Sc2HfGa (P4/mmm)
functional: PBEsol
remark: doubtful
⟨vF⟩: 2.808 10⁵ m/s

UAl3 (Pm-3m)
functional: LDA (VWN)
remark: not the ground state; doubtful
⟨vF⟩: 1.931 10⁵ m/s

Ba2Ag (P-3m1)
functional: PBEsol
remark: doubtful
⟨vF⟩: 3.448 10⁵ m/s

V2MoFe (Fm-3m)
functional: r2SCAN
remark: doubtful
⟨vF⟩: 2.527 10⁵ m/s